## orthorhombic ordered Ba0.75Sr0.25O [Cmmm], V_O center, site 4i at 0 0.26 0
r²SCAN with HSE06 band edges results
remark: further charges may be stable
transition level above valence band (+2/+1): 2.40 eV
transition level below conduction band (+2/+1): 1.00 eV

## In2TeSe4 [I4/m], Sb on Te's site
DFT-HSE06 results
transition level above valence band (+1/0): 1.14 eV
transition level below conduction band (+1/0): 0.92 eV
transition level above valence band (0/-1): 1.78 eV
transition level below conduction band (0/-1): 0.27 eV

## cubic ordered Hg0.25Cd0.75S [P-43m], V_Cd center
r²SCAN+rVV10 with HSE06 band edges results
remark: further charges may be stable
transition level above valence band (+4/+2): 0.17 eV
transition level below conduction band (+4/+2): 1.49 eV
transition level above valence band (+2/0): 0.51 eV
transition level below conduction band (+2/0): 1.15 eV
transition level above valence band (0/-2): 0.87 eV
transition level below conduction band (0/-2): 0.79 eV

## tetragonal InMg2CuS4 [I-42m], F_S center
DFT-HSE06 results
transition level above valence band (+1/0): 1.58 eV
transition level below conduction band (+1/0): 0.83 eV
transition level above valence band (0/-1): 1.82 eV
transition level below conduction band (0/-1): 0.58 eV

## orthorhombic Zr2CaTeO8 [Cmmm], Zr_Ca center
DFT-HSE06 results
remark: further charges may be stable
transition level above valence band (+2/0): 2.34 eV
transition level below conduction band (+2/0): 1.60 eV

## wurtzite CdTe, Tb_Cd center
r²SCAN+rVV10 with HSE06 band edges results
remark: 4f levels left out
transition level above valence band (+1/0): 1.60 eV
transition level below conduction band (+1/0): 0.02 eV

## monoclinic As2Se3 [P21/c], Se vacancy, site 4e at 0.13 0.62 0.6
DD-RSH-CAM results
remark: further charges may be stable
transition level above valence band (+2/0): 0.47 eV
transition level below conduction band (+2/0): 1.77 eV
transition level above valence band (0/-2): 1.91 eV
transition level below conduction band (0/-2): 0.34 eV

## rhombohedral ScSiSe3 [R-3], N_Se center
r²SCAN+rVV10 with HSE06 band edges results
remark: further charges may be stable
transition level above valence band (+1/-1): 0.85 eV
transition level below conduction band (+1/-1): 1.18 eV

## tetragonal Li3NaSiO4 [I4_1/a], V_Li center, site 16f at 0.0 0.39 0.32
r²SCAN with HSE06 band edges results
remark: further charges may be stable
transition level above valence band (0/-1): 1.93 eV
transition level below conduction band (0/-1): 4.54 eV

## rhombohedral Al2MgS4 [R-3m], S_Al center
r²SCAN+rVV10 with HSE06 band edges results
transition level above valence band (0/-1): 1.15 eV
transition level below conduction band (0/-1): 1.83 eV
transition level above valence band (-1/-2): 2.13 eV
transition level below conduction band (-1/-2): 0.85 eV
transition level above valence band (-2/-3): 2.14 eV
transition level below conduction band (-2/-3): 0.84 eV

## ZB InP, (Cd_In–C_P) defect complex
DFT-HSE06 results
remark: C_P–Cd_In(+2) can rearrange into a lower defect; the host may rearrange around C_P–Cd_In(+2); C_P–Cd_In can rearrange into a lower defect
transition level above valence band (+2/-1): 0.13 eV
transition level below conduction band (+2/-1): 1.22 eV

## Ga2Si2O7 [P21/c], Si on Ga's site
DD-RSH-CAM results
remark: further charges may be stable
transition level above valence band (+1/0): 6.90 eV
transition level below conduction band (+1/0): 1.12 eV